Simulation summary

compound, symmetry, method, remark, energy of formation [eV per atom]
orthorhombic WMo2ReSe8, Pmm2, DFT-LDA, -, -0.53
In4Fe2O9, Pbam, PBE+U, -, -1.65
Cr2Nb2C3Si, P3m1, PET-OMat-S (machine-learned potential), -, -0.20
rhombohedral Sc7InN8, R-3m, PET-OMat-S (machine-learned potential), -, -1.68
monoclinic TiIrPd2Si4, Pm, DFT-LDA, doubtful: it includes the strain energy of another functional's geometry, -0.53
rhombohedral SbGaPAs, R3m, DFT (PBE), doubtful: it includes the strain energy of another functional's geometry, 0.05
orthorhombic Pt2GeSi, Pmma, DFT (PBE), -, -0.47
monoclinic Ta5NbRu6, C2/m, DFT (PBEsol), -, -0.28
tetragonal Co3Pt2Si10, I4/mmm, DFT (PBEsol), -, -0.57
trigonal Na2PtSi2, P-3m1, WC, -, 0.14
tetragonal HgIn2S4, I-4, AM05, doubtful: it includes the strain energy of another functional's geometry, -0.42
orthorhombic Co2Ni3Si10, Immm, DFT (PBEsol), -, -0.54